Simulation summary

## EuS2U in R-3m
DFT-r2SCAN results
remark: the magnetic order is undecided
maximum local moment m_max: 6.74 μB
net magnetization: 1.23 T
absolute value of the spin polarization at E_F: 43 %
ferromagnetic stabilization energy relative to the lowest competing magnetic order: 4 meV per magnetic atom

## La3O7W in P21/m
r2SCAN+U results
maximum local moment m_max: 0.41 μB
net magnetization: 0.00 T
ferromagnetic stabilization energy relative to the lowest competing magnetic order: -48 meV per magnetic atom

## MgMn3Mo4O16 in C2/m
r2SCAN+U results
maximum local moment m_max: 4.18 μB
net magnetization: 0.00 T
ferromagnetic stabilization energy relative to the lowest competing magnetic order: -5 meV per magnetic atom

## Yb2C in P-3m1
DFT-r2SCAN results
remark: the magnetic order is undecided
maximum local moment m_max: 0.38 μB
net magnetization: 0.00 T
absolute value of the spin polarization at E_F: 0.00 %
ferromagnetic stabilization energy relative to the lowest competing magnetic order: -1 meV per magnetic atom

## Sc3Ti2Ge3 in Cmcm
DFT-r2SCAN results
remark: the magnetic order is undecided
maximum local moment m_max: 0.63 μB
net magnetization: 0.15 T
absolute value of the spin polarization at E_F: 29 %
ferromagnetic stabilization energy relative to the lowest competing magnetic order: 1 meV per magnetic atom

## Al2GdO6Sc in Pmc21
DFT-r2SCAN results
maximum local moment m_max: 6.84 μB
net magnetization: 0.00 T
ferromagnetic stabilization energy relative to the lowest competing magnetic order: -2 meV per magnetic atom

## Al5Co9PtTe2 in I4mm
DFT-r2SCAN results
remark: the magnetic order is undecided
maximum local moment m_max: 2.24 μB
net magnetization: 0.40 T
absolute value of the spin polarization at E_F: 19 %
ferromagnetic stabilization energy relative to the lowest competing magnetic order: 1 meV per magnetic atom

## Ni4Pt5 in I4/mmm
DFT-r2SCAN results
maximum local moment m_max: 0.99 μB
net magnetization: 0.53 T
absolute value of the spin polarization at E_F: 72 %
ferromagnetic stabilization energy relative to the lowest competing magnetic order: 58 meV per magnetic atom

## Cs2Sc4S5 in P-3m1
r2SCAN+rVV10 results
remark: the magnetic order is undecided
maximum local moment m_max: 0.04 μB
net magnetization: 0.02 T
absolute value of the spin polarization at E_F: 6 %

## AlCu6F42GdSb6 in P-1
DFT-r2SCAN results
remark: the magnetic order is undecided
maximum local moment m_max: 6.81 μB
net magnetization: 0.00 T
absolute value of the spin polarization at E_F: 0.00 %

## As4CoFe3Mn in Cm
DFT-r2SCAN results
remark: the magnetic order is undecided
maximum local moment m_max: 3.30 μB
net magnetization: 0.00 T
absolute value of the spin polarization at E_F: 0.00 %
ferromagnetic stabilization energy relative to the lowest competing magnetic order: -1 meV per magnetic atom

## Pt2SrU in Pmmn
DFT-r2SCAN results
maximum local moment m_max: 2.21 μB
net magnetization: 0.00 T
absolute value of the spin polarization at E_F: 0.00 %
ferromagnetic stabilization energy relative to the lowest competing magnetic order: -19 meV per magnetic atom

## Cu2Ni4O12Te3 in P21212
r2SCAN+U results
maximum local moment m_max: 1.69 μB
net magnetization: 0.00 T
ferromagnetic stabilization energy relative to the lowest competing magnetic order: -7 meV per magnetic atom

## Sc3CrO6 in R-3
r2SCANh results
remark: the magnetic order is undecided
maximum local moment m_max: 2.46 μB
net magnetization: 0.00 T
ferromagnetic stabilization energy relative to the lowest competing magnetic order: 0.0 meV per magnetic atom

## Fe2Gd2I in P63/mmc
DFT-r2SCAN results
remark: the magnetic order is undecided
maximum local moment m_max: 7.36 μB
net magnetization: 1.10 T
absolute value of the spin polarization at E_F: 48 %
ferromagnetic stabilization energy relative to the lowest competing magnetic order: -142 meV per magnetic atom

## C8Nb3Sc6 in P-1
DFT-r2SCAN results
maximum local moment m_max: 0.04 μB
net magnetization: 0.05 T
absolute value of the spin polarization at E_F: 12 %